First-principles data

formula	space group	case	method	remark	result	experimental value
CaCo2Zr	No. 123	fixed CaZrIr2 cell	PBEsol+SOC	-	density of states N(E) averaged over approximately E_F ± 0.2 eV 0.713 states/eV per atom; highest spin magnetic moment among all atomic sites 0.514 Bohr magnetons; max. abs. orbital moment on a single atom 0.025 Bohr magnetons	-
Al3As2P	No. 44	-	MS2	-	calculated band gap 1.8 eV	-
Cs3RbS2	P-4m2	-	PET-MAD-S 1.6 (machine-learned potential)	-	C44 4.39 GPa; polycrystalline Poisson's ratio ν (Hill average) 0.324; polycrystalline longitudinal elastic wave velocity v_l 2.623 km/s; transverse acoustic velocity v_T in polycrystalline form 1.340 km/s; θ_D from elastic constants 126.7 K	-
Ga4Pt3Sr	No. 123	-	WC	-	density of states N(E) averaged over approximately E_F ± 0.2 eV 0.450 states/eV per atom	-
Na3S2Se2V	No. 35	-	r2SCAN	-	average volume per atom 41 Å^3/atom	-
OZn	No. 216	-	PBEsol	-	polycrystalline Poisson's ratio ν (Hill average) 0.379; polycrystalline longitudinal elastic wave velocity v_l 5.888 km/s; transverse acoustic velocity v_T in polycrystalline form 2.600 km/s; θ_D from elastic constants 384.1 K	OZn (wurtzite, P63mc): transverse speed of sound = 2.857 km/s (single crystal, 298 K, Hill average from single-crystal constants, ultrasonic pulse), Debye temperature = 400 K (300 K); OZn (zincite, P63mc): Poisson's ratio = 0.357, longitudinal speed of sound = 6.4 km/s
Fe2O6Sr	No. 162	-	SevenNet-l3i5 (machine-learned potential)	not the ground state	minimum optical phonon frequency ω_min at the Γ point (imaginary modes negative) 109.4 1/cm	-
Rh3Ru	No. 139	-	r2SCAN	-	ρ 12.46 g/cc; mean distance to the closest neighbouring atom 2.679 Å; unit-cell parameter a 3.789 Å; lattice constant c 7.607 Å; mean Rh-site bond distance (CN = 12) 2.683 Å	-